DFT results

Crystal & System & Functional & Remark & Result \\
\hline
Tb-doped tetragonal (P42/nmc) ZrO2 with Tb on 12.5% of cation sites and compensating vacancies on 3.12% of O sites & zero external stress, random alloy modelled by one Zr28Tb4O62 SQS & r2SCAN+rVV10 & - & average AIM (Bader) charge of Tb 2.22 e; average AIM (Bader) charge of Zr 2.69 e; average AIM (Bader) charge of O -1.36 e \\
antipolar orthorhombic (Pbca) Hf0.5Zr0.5O2 with Tb on 18.8% of the cation sites and compensating vacancies on 4.69% of the O sites & stress-free, one quasi-random Hf13Zr13Tb6O61 cell & r2SCAN+rVV10 & the antipolar phase is strongly distorted; a more distorted form of the stress-free antipolar phase is lower & average AIM (Bader) charge of Tb 2.19 e; average AIM (Bader) charge of Hf 2.72 e; average AIM (Bader) charge of Zr 2.68 e; average AIM (Bader) charge of O -1.37 e \\